DFT results

orthorhombic Lu₄Ni₂C₅ in No. 25 by PBE => calculated Eg sampled on the k-grid (possibly larger than the full-zone gap, set to 0 when less than 0.1 eV) 0.00 eV
hexagonal MnNiAl in No. 194 by WC => density of states N(E) averaged over approximately EF ± 0.2 eV 0.664 states/eV per atom, DOS spin polarization near EF -39.54 %, max. atomic spin moment ms 2.837 Bohr magnetons